Simulation summary

SevenNet-l3i5 (machine-learned potential) gives Br incorporated on the Te sublattice (Br_Te) (7-fold site) in orthorhombic Sc7Si2Te2 (Imm2, no. 44) (1-in-6 replacement) a substitution energy E_sub of 0.48 eV.
r2SCAN gives In incorporated on the Al sublattice (In_Al) in monoclinic magnesium gallium aluminum nitride (Mg3GaAlN4) (Cc, no. 9) (1-in-4 replacement) a substitution energy E_sub of 3.82 eV.
rMS-RPBEl predicts that S incorporated on the Sb sublattice (S_Sb) (site 2 of 2) in triclinic ordered InP0.5Sb0.5 (P1, no. 1) (1-in-9 replacement) (remark: doubtful: it includes the strain energy of another functional's geometry) has a substitution energy E_sub of -0.22 eV.
HSE06 predicts that vanadium incorporated on the Ti sublattice in tetragonal zirconium titanium silicide (Zr2TiSi2) (P4/mbm, no. 127) (1-in-6 replacement) has a substitution energy E_sub of 0.40 eV.
OFR2 predicts that Ga substituting for In (site 2 of 2) in In2Al5As5Sb2 (Cm) (1 in 6) (remark: doubtful: it includes the strain energy of another functional's geometry) has a substitution energy E_sub of -0.13 eV.
PBEsol gives Al substituting for Pt (11-fold site) in Pt2Si (P31m) (1 in 18) (remark: doubtful: the cell's symmetry or starting geometry may have kept it from a lower structure) a substitution energy E_sub of 0.04 eV.
HSE06 gives Cu substituting for Co (next to 4 Al, 4 Co and 4 Ta) in Ta2Co3Al3 (P-4m2) (1 in 12) (remark: doubtful: the cell isn't fully relaxed) a substitution energy E_sub of 0.42 eV.
r2SCAN+rVV10+SOC gives Bi incorporated on the Ti sublattice (Bi_Ti) in hexagonal Ti2NAs (P6_3/mmc, no. 194) (1-in-16 replacement) a substitution energy E_sub of 7.55 eV.
r2SCAN gives Hg incorporated on the Zn sublattice (Hg_Zn) (next to 4 Ir and 6 Zn) in monoclinic intermetallic LaIr4Zn8 (C2/m, no. 12) (1-in-16 replacement) a substitution energy E_sub of 1.08 eV.
HSE06 gives In incorporated on the Sn sublattice (In_Sn) in hexagonal intermetallic Cu10Sn3 (P6_3/m, no. 176) (1-in-6 replacement) (remark: doubtful: it includes the strain energy of another functional's geometry) a substitution energy E_sub of -0.18 eV.
r2SCAN predicts that Ag incorporated on the Hf sublattice (Ag_Hf) (8-fold site) in hexagonal hafnium germanide (Hf5Ge3) (P6_3/mcm, no. 193) (1-in-20 replacement) has a substitution energy E_sub of 2.02 eV.
r2SCAN gives Pd substituting for Al in zinc-blende AlP (F-43m) (1 in 27) (remark: doubtful) a substitution energy E_sub of 2.72 eV.
PET-OMAD-S (machine-learned potential) predicts that Hf incorporated on the Cu sublattice (Hf_Cu) (site 1 of 2) in kesterite Cu2ZnSnS4 (1-in-8 replacement) has a substitution energy E_sub of -0.09 eV.
optB88-vdW predicts that Mg incorporated on the Zn sublattice (Mg_Zn) (site 2 of 4) in triclinic Hg2Zn4S3Se3 (P1, no. 1) (1-in-8 replacement) (remark: doubtful: it includes the strain energy of another functional's geometry) has a substitution energy E_sub of -1.17 eV.
LDA predicts that Te substituting for S in LiYbS2 (R-3m) (1 in 14) (remark: doubtful: it includes the strain energy of another functional's geometry) has a substitution energy E_sub of 1.97 eV.
HSE06 predicts that Ba incorporated on the La sublattice (Ba_La) (next to 4 Ga and 10 La) in triclinic intermetallic La8FeGa2 (P-1, no. 2) (1-in-24 replacement) has a substitution energy E_sub of 0.47 eV.
HSE06 gives a substitutional Hg dopant (Hg_Al) in hexagonal close-packed Al (1-in-48 replacement) a substitution energy E_sub of 0.71 eV.
PBEsol predicts that Se incorporated on the Br sublattice (Se_Br) (6-fold site) in tetragonal ordered Rb0.5Li0.5Br (P4/nmm, no. 129) (1-in-16 replacement) (remark: doubtful: the cell's symmetry or starting geometry may have kept it from a lower structure) has a substitution energy E_sub of 3.11 eV.
PBEsol predicts that Si substituting for Sn (site 3 of 3) in Sn3Ge4 (P-1) (1 in 12) has a substitution energy E_sub of 0.16 eV.
r2SCAN+SOC predicts that Sb substituting for P in HfZrAsP (P63mc) (1 in 8) (remark: doubtful: it includes the strain energy of another functional's geometry) has a substitution energy E_sub of 2.68 eV.
SevenNet-l3i5+D3(BJ) (machine-learned potential) gives F incorporated on the O sublattice (F_O) (3-fold site) in monoclinic potassium lithium rhodium oxide (K2Li2RhO4) (C2/m, no. 12) (1-in-16 replacement) a substitution energy E_sub of -1.71 eV.
PBEsol gives Na substituting for Rb in RbSn2Br5 (Fmmm) (1 in 4) a substitution energy E_sub of 0.87 eV.
HSE06 predicts that Hf incorporated on the Y sublattice (Hf_Y) in orthorhombic intermetallic YNi3Zn2 (Cmmm, no. 65) (1-in-6 replacement) has a substitution energy E_sub of 0.69 eV.
PBEsol predicts that Rb substituting for Cs in CsGdS2 (R-3m) (1 in 7) has a substitution energy E_sub of 0.04 eV.
PBEsol predicts that I incorporated on the Te sublattice (I_Te) in rhombohedral Y8GeTe3Se3 (R-3m, no. 166) (1-in-6 replacement) has a substitution energy E_sub of 0.85 eV.
PET-OMat-S (machine-learned potential) gives Sn incorporated on the Si sublattice (Sn_Si) in tetragonal yttrium gold silicide (YAu2Si2) (I4/mmm, no. 139) (1-in-10 replacement) a substitution energy E_sub of 0.61 eV.
r2SCAN predicts that Ga incorporated on the Si sublattice (Ga_Si) in alpha-FeSi2 (1-in-16 replacement) has a substitution energy E_sub of 0.10 eV.
r2SCAN gives Zr incorporated on the Hf sublattice (Zr_Hf) in rhombohedral hafnium oxide (Hf6O) (R-3, no. 148) (1-in-24 replacement) a substitution energy E_sub of -0.01 eV.
rSCAN predicts that Ta incorporated on the Pt sublattice (Ta_Pt) in trigonal intermetallic Pt2Al3 (P-3m1, no. 164) (1-in-18 replacement) (remark: doubtful: it includes the strain energy of another functional's geometry) has a substitution energy E_sub of 5.01 eV.
r2SCAN gives P incorporated on the O sublattice (P_O) (3-fold site) in rhombohedral magnesium nickel oxide (MgNi4O8) (R-3m, no. 166) (1-in-16 replacement) (remark: not the ground state) a substitution energy E_sub of 2.59 eV.
MACE-MPA-0 (machine-learned potential) gives Ba incorporated on the La sublattice (Ba_La) in Th3P4-type La3Se4 (1-in-12 replacement) a substitution energy E_sub of 0.00 eV.
HSE06 predicts that S incorporated on the Cl sublattice (S_Cl) in rhombohedral rubidium niobium chloride (RbNbCl6) (R-3m, no. 166) (1-in-24 replacement) (remark: doubtful: it includes the strain energy of another functional's geometry) has a substitution energy E_sub of 2.64 eV.